Computed values

aqueous half-reaction [As(C6H4O2)(OH)4]⁻ + 2 e⁻ ⇌ [AsO2(C6H4O2)]³⁻ + 2 H2O, ligand, in any protonation state: catecholate / r2SCAN-D4/SMD//B3LYP-D4 with no outer waters and a literature proton hydration energy (remark: the same calculation in ωB97M-V/SMD missed its lab check; the method's mean absolute error on like measurements is 0.26 V) / standard reduction potential vs. SHE: -0.97 V
aqueous half-reaction [Cu(C$_{7}$H$_{4}$O$_{3}$)(H$_{2}$O)$_{4}$] + e⁻ ⇌ [Cu(C$_{7}$H$_{5}$O$_{3}$)(OH)]⁻ + 3 H$_{2}$O, ligand, in any protonation state: salicylate / PBE0-D3(BJ)/SMD//B3LYP-D4 with 12 explicit outer waters (remark: the method's mean absolute error on like measurements is 0.19 V) / standard reduction potential vs. SHE: -0.06 V
electrode reaction [VOF(OH)(H$_{2}$O)$_{3}$]⁺ + e⁻ = [VOF(OH)(H$_{2}$O)$_{3}$] in aqueous solution / ωB97M-V/SMD//B3LYP-D4 with no outer waters and a literature proton hydration energy (remark: this method missed its lab check; the method's mean absolute error on like measurements is 0.49 V) / standard reduction potential vs. SHE: 1.29 V
H⁺-coupled one-electron reduction of aqueous [WO$_{2}$F$_{2}$(OH)$_{2}$]²⁻ to [WOF$_{2}$(OH)$_{3}$]²⁻ / ωB97M-V/SMD//B3LYP-D4 with no outer waters (remark: this method missed its lab check; the method's mean absolute error on like measurements is 0.49 V) / standard reduction potential vs. SHE: -0.49 V
single-electron reduction of the [WOF$_{4}$(OH)]⁻ monoanion to the [WOF$_{4}$(OH)]²⁻ dianion in aqueous solution / PBE0-D3(BJ)/SMD//B3LYP-D4 with no outer waters and a literature proton hydration energy (remark: the same calculation in ωB97M-V/SMD missed its lab check; the method's mean absolute error on like measurements is 0.38 V) / standard reduction potential vs. SHE: -0.77 V
the aqueous half-reaction [WO2F3(OH)]²⁻ + e⁻ ⇌ [WO2F3(OH)]³⁻ / PBE0-D3(BJ)/SMD//B3LYP-D4 with 12 explicit outer waters (remark: the method's mean absolute error on like measurements is 0.19 V) / standard reduction potential vs. SHE: -1.35 V
single-electron reduction [MoO$_{2}$F(OH)(H$_{2}$O)$_{2}$] → [MoOF(OH)$_{3}$(H$_{2}$O)]⁻ in aqueous solution / LC-ωPBE-D3(BJ)/SMD//B3LYP-D4 with no outer waters and a literature proton hydration energy (remark: the same calculation in ωB97M-V/SMD missed its lab check; the method's mean absolute error on like measurements is 0.44 V) / standard reduction potential vs. SHE: 0.02 V
the aqueous half-reaction [Cu(C5H10NO2S)(H2O)3]⁺ + e⁻ ⇌ [Cu(C5H10NO2S)(H2O)2] + H2O, ligand, in any protonation state: L-methioninate / PBE0-D3(BJ)/SMD//B3LYP-D4 with 12 explicit outer waters (remark: the method's mean absolute error on like measurements is 0.19 V) / standard reduction potential vs. SHE: 0.21 V
aqueous half-reaction [VOF3(OH)(H2O)]⁻ + e⁻ ⇌ [VOF3(OH)]²⁻ + H2O / ωB97M-V/SMD//B3LYP-D4 with 12 explicit outer waters (remark: the method's mean absolute error on like measurements is 0.19 V) / standard reduction potential vs. SHE: 0.93 V
aqueous [GeCl$_{3}$(OH)$_{2}$]⁻/[GeCl$_{3}$]⁻ redox couple (reduction consumes 2 H⁺ and 2 e⁻ and releases 2 H$_{2}$O) / ωB97M-V/C-PCM//B3LYP-D4 with no outer waters (remark: the same calculation in ωB97M-V/SMD missed its lab check) / standard reduction potential vs. SHE: 0.13 V
aqueous half-reaction [WO$_{2}$F$_{3}$(H$_{2}$O)]⁻ + H⁺ + e⁻ → [WOF$_{3}$(OH)(H$_{2}$O)]⁻ / ωB97M-V/SMD//B3LYP-D4 with no outer waters (remark: this method missed its lab check; the method's mean absolute error on like measurements is 0.49 V) / standard reduction potential vs. SHE: -0.41 V
[TiOF(H$_{2}$O)$_{4}$]⁺ + H⁺ + e⁻ = [TiF(OH)(H$_{2}$O)$_{4}$]⁺ (aqueous) / ωB97M-V/SMD//B3LYP-D4 with 12 explicit outer waters (remark: the method's mean absolute error on like measurements is 0.19 V) / standard reduction potential vs. SHE: 0.26 V